Computed values

compound & symmetry & case & theory & remark & result \\
\hline
Al$_3$InAs$_2$Sb$_2$ & R3m & - & HSE06 & - & stiffness matrix element C13 31.37 GPa; stiffness matrix element C33 120.7 GPa; stiffness matrix element C44 29.90 GPa; ν$_H$ 0.262; empirical-model Hv 5.138 GPa; aggregate compressional wave velocity V$_P$ 4.867 km/s \\
CsOsF$_6$ (caesium hexafluoroosmate(V)) & R-3 & - & vdW-DF-cx & - & frequency of the lowest Γ-point optical mode (negative values denote imaginary frequencies) 60.67 cm⁻¹ \\
ScAl2N3 & I-4m2 & +1% uniaxial strain along [001] & WC & - & calculated lowest direct band-gap energy E$_{dir}$ 2.318 eV \\
Pt$_2$Sn$_2$S$_2$Te$_5$Se & Cm & - & PBEsol & - & bulk modulus K 45 GPa \\
Ba2Nb2O7 & C2/m & -1.5% uniaxial strain along [010] & PBEsol & - & calculated E$_{gap}$ 4.36 eV \\
WAl$_2$O$_6$ & P-31m & under an applied pressure of 7.5 GPa & r2SCAN & without LO-TO splitting & highest optical phonon frequency at Γ 909 cm⁻¹ \\
MoSbBi & I4/mmm & biaxial ε$_∥$ = +1.5%, (001) plane & r²SCAN+rVV10 & doubtful & density of electronic states g(E) within roughly 0.2 eV on either side of the Fermi level 0.522 states/eV per atom \\
SnGe & Cm & - & PBEsol & - & density of electronic states g(E) within roughly 0.2 eV on either side of the Fermi level 0.410 states/eV per atom; Fermi-surface average of v$_F$ 6.131 10⁵ m/s \\
BSi2As & I-42d & +0.5% biaxial strain in the (100) plane & Hartree-Fock & - & average volume per atom 16.9 A^3/atom \\
AgCaCl$_3$ & P-31m & - & PBEsol & without LO-TO splitting & highest optical phonon frequency at Γ 242 cm⁻¹ \\
Bi$_3$CaSr & C2/c & - & BEEF-vdW & - & average volume per atom 35.8 A^3/atom \\
SrBa$_4$Te$_5$ & R-3m & uniaxially strained by +3.6% along [0001] & SevenNet-0 (machine-learned potential) & without LO-TO splitting & highest optical phonon frequency at Γ 120 cm⁻¹ \\
Ga$_4$CO$_4$ & Cmc2$_1$ & - & r2SCAN & - & enthalpy of formation -1.52 eV/atom \\
NiAs-type scandium monotelluride & - & - & PET-OMAD-S (machine-learned potential) & - & stiffness matrix element C44 62.39 GPa; ν$_H$ 0.319; aggregate compressional wave velocity V$_P$ 4.103 km/s; transverse acoustic velocity v$_T$ in polycrystalline form 2.114 km/s; elastic-constant Debye temperature T$_D$ 242.5 K \\
BiCdMgLi$_2$Sb & Pmm2 & +1.8% [001]/[100] shear strain & HSE06 & - & calculated E$_{gap}$ 0.91 eV \\
Ag$_4$Rh & I4/m & - & r2SCAN & - & enthalpy of formation 0.14 eV/atom \\